Computed values

Crystal, Space group, Case, Theory, Result
TlNa₅S₄, Pmn2₁, -, "an optimally tuned hybrid (PBE-based, with a spin-orbit correction)", calculated difference between the minimum direct gap and the fundamental gap with the optimally tuned hybrid functional 0.00 eV
CrAsO₄ (chromic arsenate), I4₁md, "ion: Li, by: interstitial", the learned potential PET-OMat (on structures that it relaxed and DFT didn't), migration energy of interstitial lithium from a machine-learned potential 0.03 eV; ML-potential 3D percolation barrier for interstitial Li migration 2.01 eV
CoTl₂NaCl₆, Fm3̄m, spin-unpolarized, r2SCAN+rVV10, calculated minimum vertical gap between the valence and conduction bands 1.57 eV
ScTl₃F₆, P2₁/c, -, PBE0, formation enthalpy -2.78 eV/atom
CoTlLiS₂, Cccm, -, r2SCAN, volume per atom 20.6 Å³/atom
CrMnCuO₄, P2/m, -, r2SCAN+U, volume per atom 12.0 Å³/atom
TaS₂Cl₂, C2/m, -, HSE06, calculated minimum vertical gap between the valence and conduction bands 2.29 eV
K₂CrCl₄ (potassium tetrachlorochromate(II)), P2₁/c, -, r2SCAN, volume per atom 27.8 Å³/atom